At the r²SCAN level, H bound to the B vacancy in hexagonal NbB₂ [P6/mmm] (hydrogen with 1 B in its first coordination shell) (remark: the real crystal is probably full of vacancies, unlike this ideal one) shows a nearest H–B separation of 1.32 Å and a H offset from the closest perfect-lattice B position (a vacancy) of 0.77 Å.